SrCaZnSbAs (Cmc21, no. 36) was studied in r2SCAN+rVV10, where its compression modulus equals 46 GPa.

Within r2SCAN, SrThV2O8 (I-4m2, no. 119) is found to have a compression modulus of 119 GPa.

Nb3Ru5B2 (P4/mbm) was studied in r2SCAN, where its compression modulus equals 288 GPa.

Within r2SCAN, Ta4Nb3W2 (C2/m, no. 12) is found to have a compression modulus of 213 GPa.

Ti4MoC4 (I4/m, no. 87) was studied in r2SCAN, where its compression modulus equals 230 GPa.

Within r2SCAN+rVV10, C10H24GaN3 (P-1, no. 2) is found to have a compression modulus of 11 GPa.

CoTeO3 (Pnma, no. 62) was studied in r2SCAN+U, where its compression modulus equals 100 GPa.

Within r2SCAN, HfNb3V8 (P3m1, no. 156) is found to have a compression modulus of 184 GPa.

Within r2SCAN+rVV10, Ca2La2Sb2N (I4/mmm, no. 139) is found to have a compression modulus of 64 GPa.

Within r2SCAN, BiInO3 (R3c, no. 161) is found to have a compression modulus of 88 GPa.

Within r2SCAN, Sc2Zn5Al (Amm2, no. 38) is found to have a compression modulus of 86 GPa.

Within r2SCAN, LuInO3 (Pnma, no. 62) is found to have a compression modulus of 166 GPa.

BaMgBiH (P3m1) was studied in r2SCAN+rVV10, where its compression modulus equals 35 GPa.

Sc4AsS4 (I4/m, no. 87) was studied in r2SCAN, where its compression modulus equals 79 GPa.

Within r2SCAN, Sc2MgPt2 (Immm, no. 71) is found to have a compression modulus of 120 GPa.

L12 Ni3Sn was studied in r2SCAN, where its compression modulus equals 187 GPa.

Within r2SCAN, BaCaPd2As2 (P-3m1) is found to have a compression modulus of 70 GPa.

RhPtSi (F-43m, no. 216) was studied in r2SCAN, where its compression modulus equals 233 GPa.

Within r2SCAN, Y6Pt13Al4 (Im-3m) is found to have a compression modulus of 157 GPa.

Within r2SCAN, Ca6Sn2ON (Fm-3m, no. 225) is found to have a compression modulus of 59 GPa.

Ba3YSb2O9 (P-3m1, no. 164) was studied in r2SCAN, where its compression modulus equals 138 GPa.

Within r2SCAN, Er4Os7Ge6 (Im-3m, no. 229) is found to have a compression modulus of 188 GPa.

Within r2SCAN, SrPd2Al3 (Cmcm, no. 63) is found to have a compression modulus of 88 GPa.

Within r2SCAN, Ti4BC2 (Cmcm, no. 63) is found to have a compression modulus of 208 GPa.